Simulation summary

LaRh6Sn4 in P-6m2, In substituting for Sn (9-fold site), 1 in 12 / r²SCAN / lattice constant a 7.580 Å / unit-cell parameter c 4.082 Å / mean dopant-site bond length (CN = 9) 2.675 Å / ΔV_atom/V_atom 0.071 %